Task: estimate the r2SCAN+rVV10 result for P63/mmc WSe2(0001) on I4/mmm SnF4(001).
Answer: work of separation 0.24 J/m2, shortest distance across the interface 3.09 Å and interface dipole Δ -2.00 eV

Q: What does r2SCAN+rVV10 give for O-terminated PdCoO₂(0001) covered by Ni(001)?
A: The work of separation is 3.93 J/m2, the min(W_sep, 2γ_metal) is 3.93 J/m2, the θc is 70 ° and the vertical distance across the interface is 1.75 Å.

Q: What does r2SCAN+rVV10 give for Ag(111) on Mo5Si3(101) (W5Si3 structure)?
A: The work of separation is 2.43 J/m2, the min(W_sep, 2γ_metal) is 2.43 J/m2, the θc is 16 ° and the vertical distance across the interface is 2.03 Å.

Q: What does r2SCAN+rVV10 give for CaTiO₃(001) covered by Au(001) (remark: this method failed a lab check: a work of adhesion's change between two substrates)?
A: The work of separation is 0.79 J/m2, the min(W_sep, 2γ_metal) is 0.79 J/m2 and the θc is 116 °.

Task: estimate the r2SCAN+rVV10 result for TiN(001) covered by Nb(110).
Answer: work of separation 2.83 J/m2, min(W_sep, 2γ_metal) 2.83 J/m2, θc 82 ° and vertical distance across the interface 2.17 Å

Task: estimate the r2SCAN+rVV10 result for R-3m RbDyO2(10-11) on P4mm BaTiO3(110).
Answer: work of separation 1.14 J/m2, shortest distance across the interface 1.87 Å and interface dipole Δ -3.29 eV

Task: estimate the r2SCAN+rVV10 result for Pnma Co2Si(001) on Pm-3m K3OI(100) (remark: this method failed a lab check: work of separation).
Answer: work of separation 1.74 J/m2

Task: estimate the r2SCAN+rVV10 result for P63/mmc Ti2AlN(0001) on Pm-3m YZn(111).
Answer: work of separation 3.51 J/m2, shortest distance across the interface 2.70 Å and work function of Ti₂AlN minus that of YZn 1.13 eV

Q: What does r2SCAN+rVV10 give for CsCl-type ThTe(110) covered by hexagonal TaSi₂(101̄0)?
A: The work of separation is 2.52 J/m2, the shortest distance across the interface is 2.75 Å and the work function of TaSi₂ minus that of ThTe is 1.22 eV.

Q: What does r2SCAN+rVV10 give for W-terminated WC(0001) covered by CuPd(110)?
A: The work of separation is 4.51 J/m2, the min(W_sep, 2γ_metal) is 3.90 J/m2, the θc is 0 ° and the vertical distance across the interface is 2.21 Å.

Task: estimate the r2SCAN+rVV10 result for tetragonal AlInAs₂(100) [zincblende (110)] covered by tetragonal PrSF(001).
Answer: work of separation 0.95 J/m2, shortest distance across the interface 2.37 Å and interface dipole Δ -0.73 eV

Task: estimate the r2SCAN+rVV10 result for MgO(110) covered by CuAu(101) (remark: this method failed a lab check: a work of adhesion's change between two substrates).
Answer: work of separation 1.36 J/m2, min(W_sep, 2γ_metal) 1.36 J/m2 and θc 92 °